DFT results

rhombohedral SrBaSe2O6 (space group R-3, No. 148), under uniaxial strain of +1.5% in the [1-100] direction, other dimensions fixed by PBEsol → strain energy Es 1.252 meV atom⁻¹, uniaxial stress σ (positive in tension) 1.505 GPa
Au3In (space group P63/mmc) by HSE06 → density of electronic states g(E) within roughly 0.2 eV on either side of the Fermi level 0.298 states/eV per atom